CoPt<sub>2</sub> (No. 139), (110) slab, slab thickness = 9.6 Å
functional: HSE03
work function Φ: 5.10 eV

Mg<sub>2</sub>AuAg, (110)-cut slab, approximately 9 Å thick, with Pd on the outermost Ag sites
functional: rev-vdW-DF2
remark: doubtful: the k-mesh, or the interpolation on it, may be too coarse
work function Φ: 4.25 eV